DFT results

a-Al₂O₃ slab with 7.2 surface OH per nm², inhibitor layer of pentanenitrile (bound by BuCN + H* → C5H10N*), surface cell area 1.11 nm² / ωB97M-V//r2SCAN+rVV10 (remark: r2SCAN+rVV10 missed its lab check on layers' densities and losses; one patch of a glass that a learned potential made; sensitive to the site; the slab has a lower form; this layer may not form) / mean reaction energy of the molecules added between 0 and 0.9 per nm²: -1.00 eV / mean reaction energy of the molecules added between 0.9 and 1.8 per nm²: -1.28 eV / mean reaction energy of the molecules added between 1.8 and 2.7 per nm²: -0.85 eV / mean reaction energy of the molecules added between 2.7 and 3.6 per nm²: -1.31 eV / mean reaction energy of the molecules added between 3.6 and 4.5 per nm²: -0.85 eV / mean reaction energy of the molecules added between 4.5 and 5.4 per nm²: -0.23 eV
amorphous SiO₂ with a methylated surface, used as a model of SiOCH, having 2.8 Si-CH₃ and 1.4 OH per square nanometer, inhibitor layer of butylphosphonic acid (bound by BuPO3H2 + OH* → PC4H10O3* + H2O), surface cell area 1.45 nm² / r2SCAN+rVV10 (remark: this method missed its lab check on layers' densities and losses; another form might fill its gaps; one patch of a glass that a learned potential made; the slab may have a lower form) / mean reaction energy of the molecules added between 0 and 0.7 per nm²: -0.58 eV / mean reaction energy of the molecules added between 0.7 and 1.4 per nm²: 0.41 eV
clean Cu(100) single-crystal surface, ordered monolayer of the thiol C10H5F17S (R-SH → RS* + ½ H2, R = 1H,1H,2H,2H-perfluorodecyl) / BEEF-vdW on rev-vdW-DF2 geometries (remark: not checked against measurements; without the metal adatoms that real thiolates bind; a small difference, which magnifies errors) / ΔE per added molecule (2.25 → 2.63 molecules/nm², ΔE < 0 favorable): -2.1 eV / ΔE per added molecule (2.63 → 3.16 molecules/nm², ΔE < 0 favorable): -1.9 eV
clean (0001) facet of Ru, inhibitor layer of 1-octanethiol (bound by OctSH → C8H17S* + ½ H2), surface cell area 1.57 nm² / RPBE//r2SCAN+rVV10 (remark: r2SCAN+rVV10 missed its lab check on layers' densities and losses) / mean reaction energy of the molecules added between 0 and 0.6 per nm²: -0.96 eV / mean reaction energy of the molecules added between 0.6 and 1.3 per nm²: -0.93 eV / mean reaction energy of the molecules added between 1.3 and 1.9 per nm²: 0.05 eV / mean reaction energy of the molecules added between 1.9 and 2.5 per nm²: -1.21 eV / mean reaction energy of the molecules added between 2.5 and 3.2 per nm²: -1.17 eV / mean reaction energy of the molecules added between 3.2 and 3.8 per nm²: -0.90 eV
amorphous HfO2 with 6.7 OH per nm², inhibitor layer of trichloro(propyl)silane (bound by Si(nPr)Cl3 + H* → SiC3H7Cl2* + HCl), 1.19 nm² cell / HSE06-D3(BJ)//r2SCAN+rVV10 (remark: r2SCAN+rVV10 missed its lab check on layers' densities and losses; one patch of a glass that a learned potential made) / mean reaction energy of the molecules added between 0 and 0.8 per nm²: -1.16 eV / mean reaction energy of the molecules added between 0.8 and 1.7 per nm²: -1.00 eV / mean reaction energy of the molecules added between 1.7 and 2.5 per nm²: -0.68 eV / mean reaction energy of the molecules added between 2.5 and 3.3 per nm²: -0.28 eV
clean Mo(110) single-crystal surface, ordered monolayer of the thiol C11H24S (R-SH → RS* + ½ H2, R = undecyl) / BEEF-vdW on rev-vdW-DF2 geometries (remark: not checked against measurements; a small difference, which magnifies errors) / ΔE per added molecule (3.58 → 4.09 molecules/nm², ΔE < 0 favorable): -2.3 eV / ΔE per added molecule (4.09 → 4.77 molecules/nm², ΔE < 0 favorable): -2.6 eV
bare TiN(100), inhibitor layer of 1,2-ethanedithiol (bound by ethanedithiol → C2H5S2* + ½ H2), 1.78 nm² cell / rev-vdW-DF2//r2SCAN+rVV10 (remark: r2SCAN+rVV10 missed its lab check on layers' densities and losses) / mean reaction energy of the molecules added between 0 and 0.6 per nm²: -1.77 eV / mean reaction energy of the molecules added between 0.6 and 1.1 per nm²: -1.90 eV / mean reaction energy of the molecules added between 1.1 and 1.7 per nm²: -1.79 eV / mean reaction energy of the molecules added between 1.7 and 2.2 per nm²: -1.94 eV / mean reaction energy of the molecules added between 2.2 and 2.8 per nm²: -1.92 eV / mean reaction energy of the molecules added between 2.8 and 3.4 per nm²: -1.45 eV